Y3Sc3RuTe2 (space group P-62m); r2SCAN; formation energy: -0.9 eV atom⁻¹
Zr₂MoTc₃ (space group R3̄m); r2SCAN with the coupling to phonons; γ (r2SCAN): 23.52 mJ/(mol K²)
monoclinic sodium azide; PBEsol, of the electrons alone, at long wavelengths; index of refraction: 1.539; birefringence Δn: 0.432 [measured: NaN3 (R-3m): refractive index = 1.38 (in the basal plane), size of the birefringence = 0.36 (at 589 nm)]
CsZnSiTe3 (space group C2/m); r2SCAN+rVV10; formation energy: -0.6 eV atom⁻¹
Sr₅Ca₃Si₄ (space group Pm); r2SCAN; volume: 31 A^3/atom
CsPbClF₂ (space group P4mm); PBEsol; formation energy: -2.2 eV atom⁻¹
Cs₂LiTlF₆ (space group Fm3̄m); PBEsol; static εr: 13
RbNbB₂O₆ (space group Cm); r2SCAN; formation energy: -2.7 eV atom⁻¹
La₅Mg (space group Cmmm); r2SCAN; volume: 35 A^3/atom
Pb2CdO2Cl2 (space group C2/m); HSE06; theoretical electronic band gap: 3.4 eV
MoFe₂B (space group Cmcm); a learned potential, quasi-harmonic to first order, on a structure that the potential relaxed and DFT didn't; orientationally averaged coefficient of linear thermal expansion α at 300 K from a machine-learned interatomic potential: 7.1 ×10⁻⁶ K⁻¹; mean linear thermal expansion coefficient from 300 to 1000 K predicted by a machine-learning potential: 8.0 ×10⁻⁶ K⁻¹; average Grüneisen parameter at 300 K from a machine-learning potential: 1.49; MLIP-predicted isochoric thermal pressure coefficient at 300 K: 4.86 MPa/K; axial thermal expansivity along a at T = 300 K using a machine-learned force field: 9.1 ×10⁻⁶ K⁻¹; linear thermal expansion coefficient along the b axis at 300 K from a machine-learned potential: 5.8 ×10⁻⁶ K⁻¹
BiIrTe (space group Pca2₁); r2SCAN; electron density-of-states effective mass: 1.83 m_e; r2SCAN conduction-band effective mass in the lightest direction: 0.87 m_e; r2SCAN electron effective mass along the heaviest direction: 1.15 m_e; CB to CB+1 separation ΔE at the CBM k-point: 0.26 eV; hole density-of-states effective mass: 1.39 m_e; hole effective mass in the lightest direction: 0.23 m_e
ice XIc (water); r2SCAN; clamped-ion dielectric permittivity ε(∞): 1.79; lowest Γ-point optical vibrational wavenumber: 272 1/cm; highest zone-centre phonon wavenumber with the longitudinal-optical (LO) correction: 3377 1/cm [measured: H2O (ice I, P63/mmc): electronic permittivity = 1.72 (243 K, square of optical refractive index)]
Hf2TiSb (space group I-42m); r2SCAN; crystal density: 10.41 g/cm^3; energy relative to the most stable decomposition products: 75 meV per atom; E_coh per atom: 5.36 eV atom⁻¹; total density of states (TDOS) at EF: 0.79 per eV per atom
alpha-BiB3O6 (space group C2), gap: HSE06, wavelength: 589, thickness: 500; HSE06 (with PBE's spin-orbit coupling added); theoretical lowest direct gap minus fundamental gap (SOC included): 0.33 eV
NaSrP (space group P-62m); r2SCAN+rVV10; crystal density: 3.13 g/cm^3; energy relative to the most stable decomposition products: -85 meV per atom; E_coh per atom: 3.21 eV atom⁻¹